Computed values

gaseous ScFCl, name: chlorofluoroscandium by ωB97M-V//ωB97X-D3(BJ) (remark: not checked against measurements) -> EA_ad 1.24 eV
the reaction N2* → 2 N* on Si-terminated tetragonal WSi2(112) by rev-vdW-DF2 (remark: the surface itself rearranges) -> N–N distance at the transition state (breaking bond) 1.83 Å, magnitude of the imaginary frequency at the transition state in the rigid-slab approximation 433 cm^-1, net adsorbate charge at the transition state from Bader analysis -2.71 e, ZPVE correction to the forward barrier height -0.02 eV
one Au atom on a free-standing 1H-WSe2 monolayer with an Se tetravacancy, two adjacent sites vacant in both the top and bottom faces by rev-vdW-DF2 on r2SCAN+rVV10 geometries (remark: not checked against measurements; leaving the opening costs more) -> penetration barrier through the sheet from the landing site 1.29 eV
reaction TiCpCl2* + AlH3Cl* → TiHCpCl2* + AlH2Cl* on Al-terminated γ-TiAl(110) by optB88-vdW//rev-vdW-DF2 (remark: this method puts whole depositions too far uphill; a bond is so stretched that an adsorbate may be little more than its pieces) -> surface reaction energy ΔE, each adsorbate in its own cell -0.01 eV